DFT results

RuFeNiAl [F-43m] was studied in revPBE, where its net magnetization equals 1.0 μB/atom. Within GFN1-xTB (tight binding), Pb4SSe3 [P4/mmm, #123] is found to have an average volume per atom of 25 Å³ per atom. Within vdW-DF-cx, LaPbAlNbO6 [F-43m] (+1% biaxial strain in the (111) plane) is found to have a N(E) within ~0.2 eV of EF of 0.503 states/eV per atom. Fe3Rh3AsP2 [Pm, #6] (+1.5% uniaxial strain along [010]) was studied in DFT (PBE), where its N(E) within ~0.2 eV of EF equals 0.681 states/eV per atom, its spin polarization near EF equals -75.00 %, its maximum local spin moment equals 2.463 μ_B, its elastic strain energy equals 0.770 meV/atom and its stress along the uniaxial loading direction (positive for tension) equals 1.407 GPa.